DFT results

According to DFT-r2SCAN, an O atom (bonded to 1 In, 1 Ga and 2 Zn; 3.02 Å from the defect) at an O vacancy holding one H (charge +1; as H on metal; the missing O was bonded to 3 In; nearest metals In at 2.0 Å, In at 2.1 Å, In at 2.3 Å, Zn at 3.1 Å and In at 3.1 Å) in amorphous InGaZnO4 (remark: not checked against measurements; a learned potential made the glass; without the cell's charged background, about 0.2 eV higher per unit of positive charge; with the core hole its sign may differ) has an initial-state O 1s binding-energy shift (relative to its element's mean in the defect-free film) of 0.27 eV and an initial-state O 1s binding-energy shift (relative to the same atom without the defect) of -0.11 eV.